As measured, unstrained NbLiO3 (R3c) has a band gap of 3.9 eV. Within HSE06@PBE, NbLiO₃ [Pna2₁] (under biaxial strain of +2.4% in the (001) plane, other dimensions fixed) is found to have a theoretical bandgap of 4.93 eV.
Within GW (G₀W₀@PBE), α-AlLiO₂ (biaxial ε_∥ = +2.4%, (0001) plane) is found to have a theoretical bandgap of 8.47 eV.
ZrHfSe₄ [P4̄m2] was studied in GW (G₀W₀@PBE), where its theoretical bandgap equals 0.77 eV.
CdHgSeTe [Pmm2] (biaxial ε_∥ = -4.5%, (010) plane) was studied in HSE06 hybrid DFT, where its theoretical bandgap equals 0.46 eV.
Sn₂HfPb₃O₉ [P4/mmm] was studied in HSE06@PBE, where its theoretical bandgap equals 3.12 eV.
Experimentally, unstrained ZnS (2H, P63mc) has a band gap of 3.91 eV (2 K, gap at Gamma). wurtzite ZnS (under biaxial strain of -3.6% in the (112̄0) plane, other dimensions fixed) was studied in HSE06@PBE, where its theoretical bandgap equals 3.57 eV.
Within DFT (PBEsol), AlGaSb₂ [P3m1] is found to have a theoretical bandgap of 0.40 eV.
Measurements on unstrained SiC (2H, P63mc) find a band gap of 3.2 eV. 2H-SiC (under biaxial strain of +3% in the (0001) plane, other dimensions fixed) was studied in HSE06 hybrid DFT, where its theoretical bandgap equals 3.40 eV.
When unstrained BP (adamantine, F-43m) is measured, the band gap is 2.0 eV (300 K). Within PBE0, wurtzite BP [P6₃mc] (biaxial ε_∥ = +1%, (0001) plane) is found to have a theoretical bandgap of 2.62 eV.
When CdP2 (phase not stated) is measured, the band gap is 2.02 eV. Within HSE03, orthorhombic CdP₂ is found to have a theoretical bandgap of 1.93 eV.
Within BLYP, AlRu₂W [Fm3̄m] is found to have a theoretical bandgap of 0.00 eV.
Ta₂Ca₂O₇ [Fd3̄m] was studied in HSE06@PBE, where its theoretical bandgap equals 4.24 eV.